DFT results

the study of a defect in HSE06 (with r2SCAN+rVV10's lattice and size correction) gives a substitutional indium impurity at the strontium site in monoclinic Bi2SrO4 (C2/m) a donor level below the CBM (HSE06) of 0.33 eV, a HSE06 defect acceptor level above the VBM of 3.45 eV and a HSE06 ionization energy of the deepest defect level, measured from the nearer band edge of 0.33 eV.

the study of a defect in HSE06 (with r2SCAN+rVV10's lattice and size correction) predicts that an interstitial palladium atom in 2H-MoS2 has a donor level below the CBM (HSE06) of 1.42 eV and a HSE06 ionization energy of the deepest defect level, measured from the nearer band edge of 0.04 eV.